Simulation summary

TaSn2 intermetallic (space group Fddd, no. 70), tin 3d core state, reference: white tin, in space group 141 by DFT-r2SCAN -> binding energy relative to the Fermi level 484.72 eV, shift in binding energy -0.18 eV, initial-state contribution to the core-level shift -0.27 eV, screening contribution to ΔE_B 0.09 eV
rock-salt ZrN, zirconium 3d5/2 core state by DFT-HSE06 -> binding energy relative to the Fermi level 178.88 eV
W2CoB2 (space group Immm), W 4f core level, reference: tungsten, in space group 229 by DFT-r2SCAN -> binding energy relative to the Fermi level 31.59 eV, shift in binding energy 0.19 eV, initial-state contribution to the core-level shift 0.24 eV, screening contribution to ΔE_B -0.05 eV
titanium germanide Ti5Ge3 (space group P6_3/mcm, no. 193), germanium 3d core state, reference: germanium, in space group 227 by DFT-r2SCAN -> binding energy relative to the Fermi level 28.24 eV, shift in binding energy -1.12 eV, initial-state contribution to the core-level shift -0.89 eV, screening contribution to ΔE_B -0.23 eV
cobalt germanide CoGe2 (space group Cmce, no. 64), cobalt 2p core state, reference: CoTe2, in space group 164 by DFT-r2SCAN -> binding energy relative to the Fermi level 778.04 eV, shift in binding energy -0.02 eV, initial-state contribution to the core-level shift 0.12 eV, screening contribution to ΔE_B -0.14 eV
zirconium vanadium sulfide Zr9V4S (space group Cmcm, no. 63), vanadium 2p core state, reference: vanadium, in space group 229 by DFT-r2SCAN -> binding energy relative to the Fermi level 511.87 eV, shift in binding energy -0.23 eV, initial-state contribution to the core-level shift -0.03 eV, screening contribution to ΔE_B -0.20 eV
manganese ruthenium arsenide MnRuAs (space group P-62m, no. 189), ruthenium 3d core state, reference: ruthenium, in space group 194 by DFT-r2SCAN -> binding energy relative to the Fermi level 279.52 eV, shift in binding energy -0.48 eV, initial-state contribution to the core-level shift -0.69 eV, screening contribution to ΔE_B 0.20 eV
Heusler Ru2FeSi, silicon 2p core state, reference: silicon, in space group 227 by DFT-r2SCAN -> binding energy relative to the Fermi level 99.62 eV, shift in binding energy 0.83 eV, initial-state contribution to the core-level shift 0.90 eV, screening contribution to ΔE_B -0.07 eV